Computed values

1. alpha-cristobalite SiO₂ (101) surface carrying 4.9 × 10¹⁴ single silanols/cm², band of the antisymmetric Hf-N stretch of N bonded to two C and Hf (mixed with the rock of CH3 bonded to N; symmetric N-C stretch of CH3 bonded to N; one mode per cell) at the reacting site after the step O-H* + HfCp(NMe2)3 → O-Hf(NMe2)3* + CpH, 1.6 nm² surface cell: rev-vdW-DF2 (remark: not checked against measurements; the product may have lower forms) infrared band strength per cell for out-of-plane polarisation 0.9 km/mol